HSE06@PBE gives a sheet of Bi2Se2Te (-0.8% biaxial strain in its plane) a computed minimum direct band gap of 1.982 eV. PBEsol gives Ni2AsSb [P-6m2] (+3% uniaxial strain along [11-20]) a unit-cell edge length c of 4.979 Å, a D$_{calc}$ of 8.393 g cm⁻³, an average nearest-neighbor distance of 2.449 Å, a shortest bond length from As to its first coordination sphere of 2.478 Å, a longest center-to-vertex distance in the As coordination polyhedron of 2.507 Å and an average lateral strain of -1.000 %.